{"compound": "alpha-germanium selenide", "system": "germanium-site scandium, Δμ_i = 0 for all elements, relative to the elemental phases", "method": "r2SCAN+rVV10 with HSE06 band edges", "remark": "not checked against measurements", "defect formation energy with E_F halfway between the VBM and CBM [eV]": -2.74, "most stable charge state with the Fermi level at midgap [e]": 1}
{"compound": "rhombohedral bismuth telluride", "space_group": "#166", "system": "bismuth-site cadmium, Δμ_i = 0 for all elements, relative to the elemental phases", "method": "r2SCAN+rVV10 with HSE06 band edges", "remark": "not checked against measurements", "defect formation energy with E_F halfway between the VBM and CBM [eV]": -0.09, "most stable charge state with the Fermi level at midgap [e]": -1}
{"compound": "cubic dysprosium oxide", "system": "interstitial palladium, Δμ_i = 0 for all elements, relative to the elemental phases", "method": "rev-vdW-DF2 with HSE06 band edges", "remark": "a lower state may be missing; the guest's 4f shell is frozen; not checked against measurements", "defect formation energy with E_F halfway between the VBM and CBM [eV]": 3.40, "most stable charge state with the Fermi level at midgap [e]": 0.00}
{"compound": "Mg3CdTe4", "space_group": "P-43m", "system": "interstitial Ar, an ordered alloy, with the pure elements as reservoirs", "method": "rev-vdW-DF2 with HSE06 band edges", "remark": "a lower state may be missing; not checked against measurements", "defect formation energy with E_F halfway between the VBM and CBM [eV]": 1.66, "most stable charge state with the Fermi level at midgap [e]": 0.00}
{"compound": "rhombohedral lanthanum aluminate", "space_group": "#167", "system": "interstitial silicon, Δμ_i = 0 for all elements, relative to the elemental phases", "method": "r2SCAN with HSE06 band edges", "remark": "a lower state may be missing; an unsure finite-size correction; not checked against measurements", "defect formation energy with E_F halfway between the VBM and CBM [eV]": 5.04, "most stable charge state with the Fermi level at midgap [e]": 4}
{"compound": "rhombohedral barium titanate", "system": "barium-site tantalum, Δμ_i = 0 for all elements, relative to the elemental phases", "method": "rev-vdW-DF2 with HSE06 band edges", "remark": "not checked against measurements", "defect formation energy with E_F halfway between the VBM and CBM [eV]": 1.27, "most stable charge state with the Fermi level at midgap [e]": 3}
{"compound": "Zn₄SeS₃", "space_group": "#215", "system": "selenium-site nitrogen, ordered structure, atoms exchanged with the bulk elements", "method": "HSE06 hybrid DFT", "remark": "a lower state may be missing; not checked against measurements", "defect formation energy with E_F halfway between the VBM and CBM [eV]": 2.40, "most stable charge state with the Fermi level at midgap [e]": -1, "formation energy at the VBM for charge state -1 [eV]": 3.92}
{"compound": "wurtzite cadmium sulfide", "system": "cadmium-site platinum, Δμ_i = 0 for all elements, relative to the elemental phases", "method": "HSE06 hybrid DFT", "remark": "a hybrid suits this metal reservoir poorly; not checked against measurements", "defect formation energy with E_F halfway between the VBM and CBM [eV]": 2.70, "most stable charge state with the Fermi level at midgap [e]": 0.00, "formation energy at the VBM for charge state +1 [eV]": 1.91, "formation energy at the VBM for charge state 0 [eV]": 2.70, "formation energy at the VBM for charge state -1 [eV]": 4.46}
{"compound": "InAlP2", "space_group": "P-4m2", "system": "interstitial Cr, with the pure elements as reservoirs", "method": "r2SCAN with HSE06 band edges", "remark": "a lower state may be missing; not checked against measurements", "defect formation energy with E_F halfway between the VBM and CBM [eV]": 1.45, "most stable charge state with the Fermi level at midgap [e]": 1}
{"compound": "cadmium telluride", "system": "interstitial boron, Δμ_i = 0 for all elements, relative to the elemental phases", "method": "HSE06 hybrid DFT", "remark": "a lower state may be missing; not checked against measurements", "defect formation energy with E_F halfway between the VBM and CBM [eV]": 3.73, "most stable charge state with the Fermi level at midgap [e]": 1, "formation energy at the VBM for charge state +3 [eV]": 2.10, "formation energy at the VBM for charge state +1 [eV]": 2.95}
{"compound": "rhombohedral bismuth selenide", "system": "bismuth-site erbium, Δμ_i = 0 for all elements, relative to the elemental phases", "method": "HSE06 hybrid DFT", "remark": "the guest's 4f shell is frozen; not checked against measurements", "defect formation energy with E_F halfway between the VBM and CBM [eV]": -4.20, "most stable charge state with the Fermi level at midgap [e]": 0.00, "formation energy at the VBM for charge state 0 [eV]": -4.20}
{"compound": "indium aluminum phosphide (InAl₃P₄)", "space_group": "#215", "system": "indium-site molybdenum, chemically ordered alloy, growth conditions giving the lowest formation energy, Δμ(Mo) = -0.66 eV, Δμ(In) = 0 eV with respect to elemental Mo and In", "method": "r2SCAN with HSE06 band edges", "remark": "not checked against measurements", "defect formation energy with E_F halfway between the VBM and CBM [eV]": 2.71}